Calculated properties

Task: estimate the r2SCAN result for tetragonal Sr2Pd3GeSb4 (P-4m2).
Answer: V/N 24 Å³/atom

Q: What does r2SCAN give for tetragonal SrPdN (P42/mmc)?
A: The unscreened Drude plasma frequency ħω_p is 4.17 eV, the lowest principal unscreened plasma frequency is 0.56 eV, the first (lowest) plasmon energy is 12.00 eV, the percentage of solar radiation absorbed by an opaque slab is 55 %, the light transmittance τv of a 10 nm layer is 69 % and the spectral width of the hyperbolic regime is 0.96 eV.

Task: estimate the r2SCAN result for tetragonal Cu4MnS4 (I-42m).
Answer: elastic constant C11 119 GPa, elastic constant C12 61.3 GPa, elastic constant C13 65.3 GPa, elastic constant C33 114 GPa, elastic constant C44 36.3 GPa and elastic constant C66 43.2 GPa

Q: What does r2SCAN give for hexagonal Ag2Zn (P-62m)?
A: The imaginary dielectric function ε2 (interband only) at 3 eV is 4.3 and the imaginary dielectric function ε2 (interband only) at 5 eV is 3.6.

Q: What does r2SCAN give for B2 RhBe?
A: The unscreened Drude plasma frequency ħω_p is 8.81 eV, the first (lowest) plasmon energy is 23.21 eV, the plasmonic figure of merit −ε′/ε″ at 633 nm is 1.7, the percentage of solar radiation absorbed by an opaque slab is 25 %, the light transmittance τv of a 10 nm layer is 49 % and the average interband dielectric loss factor ε″ over the 800–2500 nm band is 13.

Q: What does HSE06 give for monoclinic KLi2Pu2O7 (C2/m)?
A: The calculated direct band gap is 2.27 eV.

Task: estimate the r2SCAN result for tetragonal Ca2PtGa12 (P4/mmm).
Answer: spectral position of the reflectivity minimum 690 nm and reflectivity at the dip 56 %

Q: What does r2SCAN give for hexagonal Sr2Mg12Ag7 (P-6)?
A: The enthalpy of formation is -0.2 eV atom⁻¹.

Q: What does r2SCAN give for cubic AlMo4Se8 (F-43m)?
A: The formation energy relative to the convex hull is 8 meV atom⁻¹, the atomisation energy per atom is 4.31 eV atom⁻¹ and the D_calc is 6.43 g cm⁻³.

Q: What does r2SCAN+U give for tetragonal Co2ZrGe4O12 (P4/nbm)?
A: The enthalpy of formation is -2.1 eV atom⁻¹.

Task: estimate the r2SCAN+rVV10 result for trigonal LiSrScCl6 (P-31c).
Answer: mean Li Bader volume 3.6 Å3, mean Sr Bader volume 19.1 Å3, mean Sc Bader volume 9.6 Å3 and mean Cl Bader volume 32.2 Å3

Task: estimate the r2SCAN result for monoclinic Rh3Pt2B2 (C2/m).
Answer: enthalpy of formation -0.2 eV atom⁻¹